a-In–Ga–Zn–O with cation ratio In:Ga:Zn = 1:4:1, O atom (bonded to 1 In, 1 Ga and 1 Zn at 1.82 to 2.19 Å), defect-free, quenched sample 6
functional: LAK on r²SCAN geometries
remark: such values missed their lab check; a learned potential made the glass
¹⁷O quadrupole coupling constant (C_Q): 4.02 MHz

a-In–Ga–Zn–O with cation ratio In:Ga:Zn = 5:1:6, O atom (bonded to 2 In and 2 Zn at 2.02 to 2.13 Å), defect-free, quenched sample 7
functional: LAK on r²SCAN geometries
remark: such values missed their lab check; a learned potential made the glass
¹⁷O quadrupole coupling constant (C_Q): 2.87 MHz